## SnAu6Li5 (space group Immm, #71)
DFT (r2SCAN) results
real permittivity ε′ at 633 nm: -20
imaginary part of the dielectric function at 633 nm: 20